{"compound": "tetragonal Hf₃Ge₂", "space_group": "P4/mbm", "system": "Rh_{Ge} defect, 1 out of 12", "method": "r2SCAN+SOC", "density of states within about 0.4 eV of the Fermi level [states/eV per atom]": 0.645}
{"compound": "hexagonal Mg₇Zn", "space_group": "P-6m2", "system": "neutral V_{Zn} defect, 48 atoms per supercell", "method": "r²SCAN", "remark": "doubtful", "density of states within about 0.4 eV of the Fermi level [states/eV per atom]": 0.309}
{"compound": "triclinic HfTa₂Pt₂S₁₀", "space_group": "P-1", "system": "neutral Ptᵢ defect, relative to the pure elements, supercell of 30 atoms", "method": "BEEF-vdW", "remark": "doubtful: it includes the strain energy of another functional's geometry", "formation energy [eV]": 1.2}
{"compound": "Li2Sn2Se3", "space_group": "P-1", "system": "Pb substituting for Sn, 1 in 10", "method": "PBEsol", "substitution energy [eV]": -0.1}
{"compound": "ZrPd3Ge2", "space_group": "Pmc21", "system": "Na substituting for Zr, 1 in 4", "method": "SevenNet-0 (machine-learned potential)", "substitution energy [eV]": 1.6}
{"compound": "triclinic AuAs₂OF₁₁", "space_group": "P1", "system": "mid pair", "method": "LDA", "density of states within about 0.4 eV of the Fermi level [states/eV per atom]": 0.070}
{"compound": "cubic Y₃ZrO", "space_group": "Pm-3m", "system": "neutral V_{O} defect, relative to the pure elements, supercell of 40 atoms", "method": "HSE06", "remark": "doubtful: it includes the strain energy of another functional's geometry", "formation energy [eV]": 5.7}
{"compound": "orthorhombic Mg₂SiO₄", "space_group": "Cmc2₁", "system": "Ta_{Mg} defect (4-fold site), 1 out of 12", "method": "r²SCAN", "substitution energy [eV]": 5.0}